First-principles data

Formula & Symmetry & Case & Functional & Remark & Result \\
\hline
ZrCoP & Pnma & r²SCAN geometry, b < a < c setting & LAK & - & (ρ₀λ)_a, constant mean free path 174 ×10⁻¹⁶ Ω m²; ρλ along the b axis at constant λ 87.7 ×10⁻¹⁶ Ω m²; product of bulk resistivity and electron mean free path for current along c, with constant mean free path 123 ×10⁻¹⁶ Ω m²; constant-mean-free-path ρλ (harmonic mean over the three principal axes) 119 ×10⁻¹⁶ Ω m² \\
W$_{2}$As$_{3}$ & C2/m & r2SCAN-relaxed structure, b < c < a & GGA-PBEsol & - & constant-mean-free-path ρλ (harmonic mean over the three principal axes) 28.6 ×10⁻¹⁶ Ω m² \\
β′-AgZn & Pm$\bar{3}$m & at the r2SCAN equilibrium geometry & LAK & - & ρ₀λ product (constant mean free path approximation) 8.22 ×10⁻¹⁶ Ω m² \\
silver orthoborate & R32 & at the r2SCAN equilibrium geometry & HSE & its Fermi surface is small, so slight doping could change this greatly; the lattice has imaginary phonons at 295 K in one or more functionals & (ρ₀λ)_a, constant mean free path 1110 ×10⁻¹⁶ Ω m²; product of bulk resistivity and electron mean free path for current along c, with constant mean free path 1510 ×10⁻¹⁶ Ω m²; constant-mean-free-path ρλ (harmonic mean over the three principal axes) 1220 ×10⁻¹⁶ Ω m² \\